First-principles data

The Bi self-interstitial in bismuth telluroiodide (BiTeI) (P2₁/m) was studied in hybrid DFT (HSE06) (remark: further charges may be stable; From another starting structure this defect rearranged the whole cell, so a lower form exists, its energies are upper limits, and its levels may be wrong), where its (3+/-) thermodynamic transition level above the valence band edge equals 1.21 eV and its (3+/-) thermodynamic transition level below the conduction band edge equals 0.52 eV.

A (100)-oriented surface of potassium zinc phosphate (KZnPO₄) (Pna2₁) (outermost layer a half layer of K, subsurface O, Zn, PO, 2 O, 2 O, PO, Zn, O, 2 K and O, from the bulk band edges) was studied in DFT (r2SCAN), where its electron affinity equals 1.13 eV.

Within hybrid DFT (HSE06), substitutional Gd on the Na site in Na₃BP₂ (P2₁/c) (site multiplicity 4, Wyckoff letter e, coordinates 0.24 0.07 0.98) (remark: 4f levels left out) is found to have a (2+/+) thermodynamic transition level above the valence band edge of 1.23 eV, a (2+/+) thermodynamic transition level below the conduction band edge of 1.37 eV, a (+/0) thermodynamic transition level above the valence band edge of 1.66 eV, a (+/0) thermodynamic transition level below the conduction band edge of 0.95 eV, a (0/-) thermodynamic transition level above the valence band edge of 2.32 eV and a (0/-) thermodynamic transition level below the conduction band edge of 0.28 eV.

A (101)-oriented surface of marcasite lithium superoxide (outermost layer O, subsurface Li, from the bulk band edges) was studied in DFT (r2SCAN), where its VBM depth below vacuum equals 4.87 eV.

Interstitial Zn in K3Zn2F7 (I4/mmm) was studied in hybrid DFT (HSE06) (remark: further charges may be stable), where its (2+/0) thermodynamic transition level above the valence band edge equals 4.29 eV and its (2+/0) thermodynamic transition level below the conduction band edge equals 2.34 eV.

The Mg vacancy in ordered Mg₀.₂₅Cd₀.₇₅Te (Amm2) (growth conditions most conducive to defect formation) was studied in r²SCAN+rVV10 with HSE06 band edges (remark: further charges may be stable), where its ΔEf(q = +2) with the Fermi energy at the VBM equals 1.66 eV, its ΔEf(q = 0) with the Fermi energy at the VBM equals 2.19 eV, its ΔEf(q = -1) with the Fermi energy at the VBM equals 2.34 eV and its ΔEf(q = -2) with the Fermi energy at the VBM equals 3.18 eV.

Within r²SCAN with HSE06 band edges, the Ga vacancy in Ga₆Ca₅O₁₄ (Cmc2₁) (8b (0.24, 0.1, 0.27)) is found to have a (3+/2+) thermodynamic transition level above the valence band edge of 0.20 eV, a (3+/2+) thermodynamic transition level below the conduction band edge of 4.70 eV, a (2+/+) thermodynamic transition level above the valence band edge of 1.15 eV, a (2+/+) thermodynamic transition level below the conduction band edge of 3.76 eV, a (+/0) thermodynamic transition level above the valence band edge of 1.31 eV and a (+/0) thermodynamic transition level below the conduction band edge of 3.59 eV.

The Zr self-interstitial in baddeleyite (zirconia) (growth conditions most conducive to defect formation) was studied in r²SCAN with HSE06 band edges (remark: further charges may be stable), where its ΔHf (EF = E_VBM + Eg/2) equals 0.25 eV.

A (10-1)-oriented surface of C₈H₁₁NO₇ (P-1) (outermost layer H, subsurface H₂O) was studied in r²SCAN+rVV10, where its mean in-plane tensile surface stress equals 0.2 N/m.

Within r²SCAN+rVV10 with HSE06 band edges, DyCsS₄ (P4/nbm) is found to have a p-type Fermi-level pinning energy relative to the valence band maximum of -1.32 eV and an n-type doping limit below the CBM of 1.35 eV.

Within r²SCAN with HSE06 band edges, substitutional O on the F site in GaMgF₅ (C222₁) (4a (0.66, 0, 0), allowed μi giving the lowest defect ΔHf) is found to have a ΔEf(q = +1) with the Fermi energy at the VBM of 0.01 eV, a ΔEf(q = 0) with the Fermi energy at the VBM of 1.81 eV and a ΔEf(q = -1) with the Fermi energy at the VBM of 6.22 eV.

Within hybrid DFT (HSE06), the (001) surface of RbHgSbSe3 (P21/c) (ending in Hg over Se, from the bulk band edges) is found to have an electron affinity of 2.98 eV.